First-principles data

DFT-r2SCAN predicts that the (11-20) HfNb4Mo surface (space group P-3m1, trigonal) has a workfunction of 4.49 eV.

r2SCAN+rVV10 predicts that the (110) surface of Ir2GeTe (space group Pmc21) has a workfunction of 4.66 eV.

DFT-r2SCAN gives the (11-26) Rb3Au3Zn4 surface (space group P-3m1, trigonal) a workfunction of 2.69 eV.

DFT-PBEsol gives the (001) KTlSc4Te8 surface (space group C2/m, monoclinic) a workfunction of 3.58 eV.

DFT-r2SCAN gives the (011) ReTcB4 surface (space group Pmma, orthorhombic) a workfunction of 4.64 eV.

DFT-r2SCAN predicts that the (211) Sc5Tl2O2 surface (space group P4/mmm, tetragonal) has a workfunction of 3.54 eV.

DFT-r2SCAN gives the (112) Ta5Al3 surface (space group P-4m2, tetragonal) a workfunction of 4.69 eV.

r2SCAN+rVV10 gives the (110) NdBiTe surface (space group P4/nmm, tetragonal) a workfunction of 4.04 eV.